Computed values

According to r²SCAN, tetragonal CuZn2O3 (space group P42/mmc) has a density of 5.83 g/cm³, an energy above competing phases of 49 meV/atom and a cohesive energy of 3.86 eV/atom. At the r²SCAN level, trigonal Sr2Al2O5 (space group P-3m1) shows a density of 4.26 g/cm³, an energy above competing phases of 279 meV/atom and a cohesive energy of 5.76 eV/atom.